At the DFT-r2SCAN level, GaAs (F-43m) (relaxed [100] tensile loading at a fixed hydrostatic pressure of 8 GPa, with the pressurized crystal as the stress and strain reference) (remark: past the first instability in r2SCAN) shows an interatomic distance of the most elongated Ga-As neighbor pair at 27.5% strain in tension of 2.521 angstrom, an interatomic distance of the most elongated Ga-As neighbor pair at 28.7% strain in tension of 2.528 angstrom, an interatomic distance of the most elongated Ga-As neighbor pair at 30% strain in tension of 2.534 angstrom and an interatomic distance of the most elongated Ga-As neighbor pair at 32.5% strain in tension of 2.541 angstrom.